Simulation summary

formula & symmetry & case & theory & remark & maximum zone-center phonon frequency (no LO-TO splitting) [cm-1] \\
\hline
CdZn2S3 & I-4m2 & +3% biaxial strain in the (001) plane & DFT-PBEsol & without LO-TO splitting & 302 \\
Ag3NbS2TeSe & Cm & - & DFT-r2SCAN & without LO-TO splitting & 392 \\